Computed values

Compound & Case & Functional & Remark & Result \\
\hline
clean Mo(110) surface & reaction PhNMe2 → C8H10N* + H* (by C-H scission; PhNMe2 = N,N-dimethylaniline), 1.12 nm² of surface per supercell & rev-vdW-DF2//r²SCAN+rVV10 & not checked against measurements & reaction energy from the separated reactants to the adsorbed products -3.83 eV \\
*Al(CH3) → *Al + *CH3 on IrAl(110), Al/Ir-terminated & - & RPBE//rev-vdW-DF2 & this method puts whole depositions too far uphill & energy change of the surface reaction, each species adsorbed on its own 1.12 eV \\